Computed values

[r²SCAN+U] potassium sodium nickel oxide KNa2Ni2O4 (#14): conduction-band effective mass along b = 30 mₑ
[r²SCAN+rVV10] C7H6N4S3 (#4): conduction-band effective mass along a = 1.5 mₑ, conduction-band effective mass along b = 7.6 mₑ
[DFT (r2SCAN)] ZrW2O8 (Pmn21): conduction-band effective mass along a = 0.65 mₑ, electron m* (∥ c) = 0.88 mₑ, conduction-band effective mass along b = 1.4 mₑ
[r²SCAN+rVV10] C9H16O (P31): electron m* (∥ c) = 1.4 mₑ